Calculated properties

Formula  Space group  Method  Result
Li5AmO6  C2/m  r2SCAN  occupation n_6d per Am atom 1.7; americium 6d band centre (filled states only, valence band top at zero) -4.18 eV; occupation n_5f per Am atom 5.8; americium 5f band centre (filled states only, valence band top at zero) -2.46 eV; occupation n_2p per O atom 4.8; oxygen 2p band centre (filled states only, valence band top at zero) -2.73 eV
Ag(C4H4N2)(NO2)  C2/c  r²SCAN+rVV10  occupation n_4d per Ag atom 9.8; silver 4d band centre (filled states only, valence band top at zero) -2.09 eV; occupation n_2p per C atom 2.4; carbon 2p band centre (filled states only, valence band top at zero) -5.79 eV; occupation n_2p per O atom 4.5; oxygen 2p band centre (filled states only, valence band top at zero) -4.01 eV